{"formula": "normal-density amorphous SiO₂ prepared by bond switching with a single Co interstitial", "case": "total cell charge -1, mean over cells of the lowest-energy site", "xc": "r²SCAN", "remark": "this method missed its lab check; the glass is a bond-switching model", "nearest-neighbour distance from Co [Å]": 1.94}
{"formula": "Co atom dissolved interstitially in amorphous As₂Se₃", "case": "total cell charge -1, mean over cells of the lowest-energy site", "xc": "r²SCAN", "remark": "this method missed its lab check; a learned potential made the glass; the guest binds to a flaw of the glass in some cells", "nearest-neighbour distance from Co [Å]": 2.32}
{"formula": "Co atom dissolved interstitially in amorphous Y₂O₃", "case": "total cell charge +3, mean over cells of the lowest-energy site", "xc": "r²SCAN", "remark": "this method missed its lab check; a learned potential made the glass", "nearest-neighbour distance from Co [Å]": 1.79}
{"formula": "Co atom dissolved interstitially in amorphous ZnSnO₃", "case": "total cell charge +2, mean over cells of the lowest-energy site", "xc": "r²SCAN", "remark": "this method missed its lab check; a learned potential made the glass; charge or spin leaves the guest in some cells", "nearest-neighbour distance from Co [Å]": 1.88}